Simulation summary

With PET-OMAD-S (machine-learned potential), we obtain for GaNaS₄Sn (space group I-4) a bulk modulus B of 20 GPa.